Simulation summary

Within HSE06-D3(BJ)//r²SCAN+rVV10 with a CCSD(T) cluster correction, the etch step (*O)Si(OH)3 + H2O(g) → *OH + Si(OH)4(g) (H2O breaking the last Si-O back bond, with a neighbouring group of the surface as the proton's relay; once the site has reacted with 2 H2O) on amorphous SiO2 with 4.1 OH per nm² (at the Si that starts bonded to O at 1.61, O at 1.61, O at 1.63 and O at 1.65 Å, whose 1.63 Å bond breaks, 1.45 nm² cell) (remark: r2SCAN+rVV10 missed its lab check on barriers; one patch of a glass that a learned potential made; one site of one small amorphous model; the surface is metastable, as it has a lower form) is found to have an energy barrier from the adsorbed reactants to the transition state of 1.62 eV, a transition state energy ETS referenced to the free reactants of 0.97 eV, a transition-state energy relative to the adsorbed products of 1.14 eV and a largest forward energy span between any two states of the reaction profile, including desorption of 1.62 eV.
The reaction O-H* + ZrCl4 → O-ZrCl3* + HCl (first ligand exchange) on Ge(100)-(2×1) with 0.5 ML OH and 0.5 ML H, one of each per dimer, every OH on the same side of the dimer row (cell cross-section 1.28 nm² parallel to the surface) was studied in RPBE//r²SCAN+rVV10 (remark: r2SCAN+rVV10 missed its lab check on barriers), where its activation barrier from the adsorbed state equals 0.76 eV, its relative energy of the transition state (zero = separated reactants) equals 0.65 eV, its barrier for the back reaction of the adsorbed products equals 0.23 eV and its maximum uphill energy along the full pathway through desorption, from any state to any later one equals 0.76 eV.